DFT results

CaF9Hg2K3 in #164 by DFT-r2SCAN → minimum Ca–F interatomic distance 2.21 Å, minimum Hg–F interatomic distance 2.24 Å, minimum K–F interatomic distance 2.84 Å